[rev-vdW-DF2] Rh(CF3C(O)CC(CF3)O)/Rh(111): shortest Rh_ads–Rh_surf distance = 2.40 Å, minimum adsorbate–surface C–Rh distance = 2.05 Å, minimum adsorbate–surface O–Rh distance = 2.02 Å, Rh–O bond length in the adsorbate = 1.93 Å, max. O-C bond length (adsorbate) = 1.36 Å, longest carbon-carbon bond length in the adsorbate = 1.55 Å